Calculated properties

Sn5Ge2Si5 (P3m1), substitutional P impurity at the Si site (P_Si) (site 5 of 5), 1 out of 15 by HISS → D(E) averaged from about 0.4 eV below to about 0.4 eV above E_F 0.088 states/eV per atom
LaScNi4 (F-43m), Zr substituting for Sc, 1 in 4 by r²SCAN → energy of substitution 0.63 eV
SnZrS2Se2 (C2/m), 2D slab, thickness of 2 layers by rVV10 (remark: doubtful: the cells may differ in a second way, such as a distortion that only some of them made, so their differences needn't come from the stated change) → ionization potential 6.27 eV
Mg6Ag5Sn (C2/m) by LDA → D(E) averaged from about 0.4 eV below to about 0.4 eV above E_F 0.281 states/eV per atom
HgIn2PbCl4 (C2/m) by PBEsol (remark: doubtful: it relaxed to a cell whose proportions differ from the given one's by over 8%) → average volume per atom 28.3 Å³ per atom
MnCr2V (F-43m), (110) slab, film 6.0 angstroms in thickness by r²SCAN (remark: doubtful: the run may have ended in a false, metastable or unconverged electronic or spin state) → electron work function 4.65 eV
CuSr2 (I4/mcm), (101) slab, film 7.7 angstroms in thickness by HSE06 → electron work function 2.48 eV
Rh5Mg4Ge (P4/mmm) by PET-OMAD-S (machine-learned potential) → single-crystal elastic constant C44 74.66 GPa, Voigt-Reuss-Hill Poisson ratio ν_VRH 0.289, longitudinal wave velocity of the polycrystalline aggregate 5.286 km s⁻¹, isotropic aggregate V_S 2.879 km s⁻¹, Debye temperature derived from elastic moduli 393.2 K